DFT results

When the isolated neutral F–Ar diatomic system (spin treatment: unrestricted, state: lowest found) is calculated with scalar-relativistic r2SCAN, the number of excess majority-spin electrons at a distance of 0.4 Å is 1, the number of excess majority-spin electrons at a distance of 0.45 Å is 1, the number of excess majority-spin electrons at a distance of 0.5 Å is 1, the number of excess majority-spin electrons at a distance of 0.6 Å is 1, the number of excess majority-spin electrons at a distance of 0.7 Å is 1 and the number of excess majority-spin electrons at a distance of 0.8 Å is 1.
We ran scalar-relativistic LDA on an isolated pair of neutral Be and Au atoms (lowest electronic state found, spin-unrestricted) (remark: unlike r2SCAN's) and found that its number of excess majority-spin electrons at a distance of 0.25 Å is 1.
We ran scalar-relativistic ωB97M-V on the isolated neutral Li–Nb diatomic system (spin treatment: unrestricted, state: lowest found) (remark: unlike r2SCAN's) and found that its number of excess majority-spin electrons at a distance of 2 Å is 4 and its number of excess majority-spin electrons at a distance of 2.2 Å is 4.
When an isolated pair of neutral Li and Mn atoms (lowest electronic state found, spin-unrestricted) is calculated with scalar-relativistic PBE0 (remark: unlike r2SCAN's), the number of excess majority-spin electrons at a distance of 0.45 Å is 2, the number of excess majority-spin electrons at a distance of 0.5 Å is 2, the number of excess majority-spin electrons at a distance of 0.6 Å is 2, the number of excess majority-spin electrons at a distance of 0.7 Å is 2, the number of excess majority-spin electrons at a distance of 0.8 Å is 2 and the number of excess majority-spin electrons at a distance of 0.9 Å is 2.
When the isolated neutral B–Kr diatomic system (spin treatment: unrestricted, state: lowest found) is calculated with scalar-relativistic r2SCAN, the number of excess majority-spin electrons at a distance of 0.125 Å is 3, the number of excess majority-spin electrons at a distance of 0.15 Å is 3, the number of excess majority-spin electrons at a distance of 0.2 Å is 3, the number of excess majority-spin electrons at a distance of 0.25 Å is 3, the number of excess majority-spin electrons at a distance of 0.3 Å is 3 and the number of excess majority-spin electrons at a distance of 0.35 Å is 3.
We ran scalar-relativistic PBE0 on an isolated pair of neutral H and Rh atoms (lowest electronic state found, spin-unrestricted) (remark: unlike r2SCAN's) and found that its number of excess majority-spin electrons at a distance of 0.3 Å is 0.00.
We ran scalar-relativistic Hartree-Fock on an isolated pair of neutral B and Ag atoms (lowest electronic state found, spin-unrestricted) (remark: unlike r2SCAN's) and found that its number of excess majority-spin electrons at a distance of 1.2 Å is 2, its number of excess majority-spin electrons at a distance of 1.3 Å is 2, its number of excess majority-spin electrons at a distance of 1.4 Å is 2, its number of excess majority-spin electrons at a distance of 1.5 Å is 2, its number of excess majority-spin electrons at a distance of 1.6 Å is 2 and its number of excess majority-spin electrons at a distance of 1.8 Å is 2.
When the isolated neutral Nb–In diatomic system (spin treatment: unrestricted, state: lowest found) is calculated with scalar-relativistic r2SCAN, the number of excess majority-spin electrons at a distance of 1.6 Å is 4, the number of excess majority-spin electrons at a distance of 1.8 Å is 2, the number of excess majority-spin electrons at a distance of 2 Å is 6, the number of excess majority-spin electrons at a distance of 2.2 Å is 6 and the number of excess majority-spin electrons at a distance of 2.4 Å is 6.